Within RPBE on r2SCAN+rVV10 geometries, one Pd atom on a substrate-free 1H-MoTe2 single layer with an isolated Te vacancy in the upper atomic plane of Te (remark: the same calculation in r2SCAN+rVV10 missed its lab check) is found to have a binding energy (at its deepest site, against the free atom, positive if bound) of 3.46 eV, an energy relative to the free atom (at the transition state for passing through) of -0.28 eV, an energy relative to an adatom on the pristine sheet (at its deepest site) of -1.70 eV and an energy relative to an adatom on the pristine sheet (at the transition state for passing through) of 1.47 eV.
Within r2SCAN meta-GGA, the Ru-F pair (Ru on Al's site and F off-centre on a vacant Al site) in Al (Fm-3m) (108-site supercell, 3.42 Å apart, on lattice sites 2.82 Å apart, sharing 1 host neighbour, F beside 3 Al) (remark: this method missed its lab check on indium's pairs in Cu and Ag; may include binding to the vacancy beside F; may not be converged with the k-mesh) is found to have a binding energy (positive if they attract) of -0.015 eV.
one Ga atom on free-standing pristine monolayer 1T-ZrS2 was studied in RPBE on r2SCAN+rVV10 geometries (remark: the same calculation in r2SCAN+rVV10 missed its lab check), where its binding energy (at its deepest site, against the free atom, positive if bound) equals 2.07 eV.
one K atom on free-standing monolayer 1H-MoSe2 with two Se vacancies, one in each face and as close as they can be was studied in rev-vdW-DF2 on r2SCAN+rVV10 geometries (remark: the same calculation in r2SCAN+rVV10 missed its lab check), where its binding energy (at its deepest site, against the free atom, positive if bound) equals 2.31 eV and its energy relative to an adatom on the pristine sheet (at its deepest site) equals -1.04 eV.
Within r2SCAN+rVV10, lone silver adatom on suspended monolayer 1H-MoS2 with one Mo vacancy and its entire first S coordination shell of six atoms also vacant (remark: this method missed its lab check; the empty opening is metastable) is found to have a binding energy (at its deepest site, against the free atom, positive if bound) of 4.69 eV, an energy relative to bulk Ag (at its deepest site) of -1.52 eV and an energy relative to an adatom on the pristine sheet (at its deepest site) of -3.82 eV.
The N-O pair (interstitial N and interstitial O) in Cu (Fm-3m) (108-site supercell, 4.34 Å apart, sharing no host neighbours, N beside 6 Cu, O beside 6 Cu) was studied in RPBE on rescaled r2SCAN geometries (remark: not checked against measurements; may not be converged with the k-mesh), where its binding energy (positive if they attract) equals 0.010 eV.
one Cd atom on free-standing monolayer 1H-MoSe2 with one Mo vacancy was studied in r2SCAN+rVV10 (remark: this method missed its lab check), where its binding energy (at its deepest site, against the free atom, positive if bound) equals 2.58 eV, its energy relative to bulk Cd (at its deepest site) equals -1.25 eV and its energy relative to an adatom on the pristine sheet (at its deepest site) equals -2.33 eV.
single aluminum adatom on suspended monolayer WS2 (1H polytype) without defects was studied in HSE06+rVV10 on r2SCAN+rVV10 geometries (remark: the same calculation in r2SCAN+rVV10 missed its lab check), where its binding energy (at its deepest site, against the free atom, positive if bound) equals 1.16 eV and its energy relative to the free atom (at the transition state for passing through) equals 2.88 eV.
single In atom on free-standing ML 1H-WSe2 with an in-plane Se divacancy, both vacancies in the top face at adjacent sites was studied in r2SCAN+rVV10 (remark: this method missed its lab check), where its binding energy (at its deepest site, against the free atom, positive if bound) equals 2.34 eV, its energy relative to the free atom (at the transition state for passing through) equals 2.27 eV, its energy relative to bulk In (at its deepest site) equals 0.31 eV, its energy relative to bulk In (at the transition state for passing through) equals 4.91 eV, its energy relative to an adatom on the pristine sheet (at its deepest site) equals -1.51 eV and its energy relative to an adatom on the pristine sheet (at the transition state for passing through) equals 3.09 eV.
Within r2SCAN+rVV10, Ni adatom on a free-standing GaSe monolayer containing a single top-layer Se vacancy (remark: this method missed its lab check) is found to have a binding energy (at its deepest site, against the free atom, positive if bound) of 5.43 eV, an energy relative to the free atom (at the transition state for passing through) of -2.89 eV, an energy relative to bulk Ni (at its deepest site) of -0.58 eV and an energy relative to bulk Ni (at the transition state for passing through) of 1.96 eV.
single Cr atom on a pristine 2D GaS sheet, one monolayer thick and freestanding was studied in HSE06+rVV10 on r2SCAN+rVV10 geometries (remark: the same calculation in r2SCAN+rVV10 missed its lab check), where its binding energy (at its deepest site, against the free atom, positive if bound) equals 0.55 eV and its energy relative to the free atom (at the transition state for passing through) equals 0.58 eV.
Within HSE06+rVV10 on r2SCAN+rVV10 geometries, one Sb atom on free-standing graphene with a six-atom hole (one ring) (remark: the same calculation in r2SCAN+rVV10 missed its lab check) is found to have a binding energy (at its deepest site, against the free atom, positive if bound) of 5.96 eV and an energy relative to an adatom on the pristine sheet (at its deepest site) of -5.77 eV.
Within rev-vdW-DF2 on r2SCAN+rVV10 geometries, single Mn atom on suspended graphene with a one-ring pore (six C atoms removed) and O substituted at its 6 rim sites (remark: the same calculation in r2SCAN+rVV10 missed its lab check) is found to have a binding energy (at its deepest site, against the free atom, positive if bound) of 0.88 eV, an energy relative to the free atom (at the transition state for passing through) of 0.18 eV, an energy relative to an adatom on the pristine sheet (at its deepest site) of -0.69 eV and an energy relative to an adatom on the pristine sheet (at the transition state for passing through) of 0.38 eV.
single Rh atom on freestanding pristine monolayer 1T-SnS2 was studied in r2SCAN+rVV10 (remark: this method missed its lab check), where its binding energy (at its deepest site, against the free atom, positive if bound) equals 4.63 eV, its energy relative to the free atom (at the transition state for passing through) equals -2.63 eV, its energy relative to bulk Rh (at its deepest site) equals 1.15 eV and its energy relative to bulk Rh (at the transition state for passing through) equals 3.16 eV.
Within RPBE on rescaled r2SCAN geometries, the Al-C pair (Al on Rh's site and interstitial C) in Rh (Fm-3m) (108-site supercell, 3.36 Å apart, sharing 3 host neighbours, C beside 6 Rh) (remark: not checked against measurements) is found to have a binding energy (positive if they attract) of 0.113 eV.
a single Cu atom adsorbed on a free-standing 1H-MoS2 monolayer containing one substitutional Re at one Mo site was studied in HSE06+rVV10 on r2SCAN+rVV10 geometries (remark: the same calculation in r2SCAN+rVV10 missed its lab check), where its binding energy (at its deepest site, against the free atom, positive if bound) equals 1.55 eV, its energy relative to the free atom (at the transition state for passing through) equals 1.87 eV, its energy relative to an adatom on the pristine sheet (at its deepest site) equals -0.17 eV and its energy relative to an adatom on the pristine sheet (at the transition state for passing through) equals 3.24 eV.
single Y adatom on a defect-free, free-standing h-BN monolayer was studied in HSE06+rVV10 on r2SCAN+rVV10 geometries (remark: the same calculation in r2SCAN+rVV10 missed its lab check), where its binding energy (at its deepest site, against the free atom, positive if bound) equals 0.53 eV and its energy relative to the free atom (at the transition state for passing through) equals 5.84 eV.
Within rev-vdW-DF2 on r2SCAN+rVV10 geometries, single Sc atom on freestanding monolayer 1H-WS2 with a V_W defect (remark: the same calculation in r2SCAN+rVV10 missed its lab check) is found to have a binding energy (at its deepest site, against the free atom, positive if bound) of 10.44 eV and an energy relative to an adatom on the pristine sheet (at its deepest site) of -8.63 eV.
one Pd atom on free-standing monolayer h-BN with a six-atom hole (one ring) whose 6 rim atoms each carry one H was studied in rev-vdW-DF2 on r2SCAN+rVV10 geometries (remark: the same calculation in r2SCAN+rVV10 missed its lab check), where its binding energy (at its deepest site, against the free atom, positive if bound) equals 1.35 eV, its energy relative to the free atom (at the transition state for passing through) equals -1.33 eV, its energy relative to an adatom on the pristine sheet (at its deepest site) equals -0.24 eV and its energy relative to an adatom on the pristine sheet (at the transition state for passing through) equals -0.22 eV.
single yttrium adatom on suspended monolayer MoS2 (1H polytype) without defects was studied in r2SCAN+rVV10 (remark: this method missed its lab check), where its binding energy (at its deepest site, against the free atom, positive if bound) equals 2.64 eV, its energy relative to the free atom (at the transition state for passing through) equals 1.73 eV, its energy relative to bulk Y (at its deepest site) equals 1.69 eV and its energy relative to bulk Y (at the transition state for passing through) equals 6.07 eV.
single Cu atom on freestanding graphene with a divacancy whose 4 edge carbons each bind a single H was studied in r2SCAN+rVV10 (remark: this method missed its lab check), where its binding energy (at its deepest site, against the free atom, positive if bound) equals 0.93 eV, its energy relative to the free atom (at the transition state for passing through) equals -0.19 eV, its energy relative to bulk Cu (at its deepest site) equals 3.21 eV, its energy relative to bulk Cu (at the transition state for passing through) equals 3.95 eV, its energy relative to an adatom on the pristine sheet (at its deepest site) equals -0.30 eV and its energy relative to an adatom on the pristine sheet (at the transition state for passing through) equals 0.44 eV.
Na adatom (single atom) on defect-free freestanding graphene was studied in HSE06+rVV10 on r2SCAN+rVV10 geometries (remark: the same calculation in r2SCAN+rVV10 missed its lab check; may not be converged), where its binding energy (at its deepest site, against the free atom, positive if bound) equals 0.80 eV and its energy relative to the free atom (at the transition state for passing through) equals 13.08 eV.
Within RPBE on r2SCAN+rVV10 geometries, one Bi atom on free-standing graphene with a divacancy whose 4 rim atoms are replaced by N and O in turn (remark: the same calculation in r2SCAN+rVV10 missed its lab check; may not be converged) is found to have a binding energy (at its deepest site, against the free atom, positive if bound) of -0.28 eV and an energy relative to an adatom on the pristine sheet (at its deepest site) of 0.16 eV.
one Sn atom on free-standing monolayer 1H-MoTe2 with two Te vacancies, one in each face and as close as they can be was studied in HSE06+rVV10 on r2SCAN+rVV10 geometries (remark: the same calculation in r2SCAN+rVV10 missed its lab check), where its binding energy (at its deepest site, against the free atom, positive if bound) equals 3.52 eV, its energy relative to the free atom (at the transition state for passing through) equals -3.12 eV, its energy relative to an adatom on the pristine sheet (at its deepest site) equals -2.29 eV and its energy relative to an adatom on the pristine sheet (at the transition state for passing through) equals -1.89 eV.